First-principles data

When trigonal Be5HgS3Se3 (space group P3m1) is calculated with SCAN+rVV10, the calculated smallest direct gap is 1.603 eV.
We ran PBEsol on monoclinic InYGe2O7 (space group C2) ((001) plane strained biaxially by -2%) and found that its volume is 13.2 Å³/atom.